First-principles data

InAlNSb (R3m), -2.25% uniaxial strain along [1-100] by PBE => average lateral strain 0.834 %
TaWS2Se2 (P3m1), +1.5% uniaxial strain along [11-20] by PBE+D3(BJ) => average lateral strain -0.275 %
Ge2Ti2Te5 (P-3m1), +2% uniaxial strain along [11-20] by rev-vdW-DF2 => average lateral strain -0.570 %
Ca₂NCl (calcium nitride chloride) (R-3m, #166), under uniaxial strain of -2% in the [0001] direction by PBEsol => average lateral strain 0.380 %
MgTaNbO₆ (P-42₁m, #113), under uniaxial strain of -0.8% in the [001] direction by r2SCAN => average lateral strain 0.241 %
NbWS₂Se₂ (P-6m2, #187), under uniaxial strain of +3% in the [0001] direction by PBE+D3(BJ) => average lateral strain -0.123 %
Hf₃ZrO₈ (I-42m, #121), under uniaxial strain of -2% in the [001] direction by PBEsol => average lateral strain 0.233 %
Ta₂NbN₃ (P3, #143), under uniaxial strain of -1.6% in the [11-20] direction by r2SCAN => average lateral strain 0.419 %
O3-type sodium cobalt oxide, under uniaxial strain of +1.6% in the [1-100] direction by r2SCAN => average lateral strain -0.371 %
GaAl₂Sb₃ (I-4m2, #119), under uniaxial strain of +0.5% in the [001] direction by PBEsol => average lateral strain -0.164 %
MgPbO2 (P4/nmm), +0.8% uniaxial strain along [001] by PBEsol => average lateral strain -0.031 %
β-silicon nitride (P6₃/m, #176), under uniaxial strain of +0.5% in the [0001] direction by PBE => average lateral strain -0.089 %
CoCu₅Sn₆ (P-3m1, #164), under uniaxial strain of -2% in the [1-100] direction by PBE => average lateral strain 0.726 %
LiFe₂ZnAs₂ (P4mm, #99), under uniaxial strain of +1% in the [001] direction by PBE => average lateral strain -0.238 %
CsKNO₈I (I-4m2, #119), under uniaxial strain of +1.2% in the [110] direction by PBE => average lateral strain -0.443 %
wurtzite gallium nitride, under uniaxial strain of -1% in the [1-100] direction by PBEsol => average lateral strain 0.246 %